Calculated properties

Calculations on GaSb4F13 (space group I-4) with DFT-r2SCAN yield a 5p orbital population per Sb atom (occupied states) of 1.2, an occupied Sb 5p band center relative to the valence band maximum of -3.65 eV, a 2p orbital population per F atom (occupied states) of 5.6 and an occupied F 2p band center relative to the valence band maximum of -3.32 eV.
With r2SCAN+rVV10, we obtain for trigonal Rb₃As₂Br₆Cl₃ (space group P3̄m1, No. 164) a 4p orbital population per Rb atom (occupied states) of 6.0, an occupied Rb 4p band center relative to the valence band maximum of -9.88 eV, a 4s orbital population per As atom (occupied states) of 1.9, an occupied As 4s band center relative to the valence band maximum of -9.67 eV, a 4p orbital population per As atom (occupied states) of 2.4 and a 4p orbital population per Br atom (occupied states) of 5.4.